First-principles data

At the DFT (PBEsol) level, the (11-20) surface of PbCd2STe2 [P3m1] (7.0 Å film) shows an E_vac − E_CBM of 3.62 eV. At the DFT (LDA) level, the (110) surface of Sr4O3F2 [C2/m] (10.2 Å film) shows an E_vac − E_CBM of 1.91 eV. At the DFT (r2SCAN) level, the (11-20) facet of MgS2 [R-3m] (7.9 Å thick layer) shows an E_vac − E_CBM of 3.84 eV. At the HISS level, the (100) facet of KSr2RuO5 [Immm] (7.7 Å thick layer) (remark: not the ground state; doubtful: this k-mesh is coarse for a metal) shows an E_vac − E_CBM of 1.77 eV. At the r2SCAN+rVV10 level, the (010) facet of ThZrTiO6 [Cm] (3.9 Å thick layer) shows an E_vac − E_CBM of 2.74 eV. According to HSE12s, Ni_Li in a sheet of LiH2N (doped with 8.33% nickel) (remark: doubtful) has an E_vac − E_CBM of 1.34 eV. At the LAK level, the (110) surface of half-Heusler ZrPdGe [F-43m] (8.6 Å film) shows an E_vac − E_CBM of 3.78 eV. At the N12-SX level, the (100) facet of Rb2HgGeSe4 [I-4] (15.5 Å thick layer) shows an E_vac − E_CBM of 3.42 eV. At the hybrid DFT (HSE06) level, the (11-20) facet of CsPbBiCl6 [P312] (14.6 Å thick layer) shows an E_vac − E_CBM of 3.04 eV. According to r2SCAN+rVV10, the (110) facet of Ca2Nb2O7 (calcium pyroniobate) [C2/m] (16.4 Å thick layer) has an E_vac − E_CBM of 2.72 eV. At the PBEsol+SOC level, the (110) facet of K3ReH6 [Fm-3m] (6.0 Å thick layer) shows an E_vac − E_CBM of 2.02 eV. According to vdW-DF-cx, the (010) facet of beta-SrHN (3.9 Å thick layer) has an E_vac − E_CBM of 2.02 eV.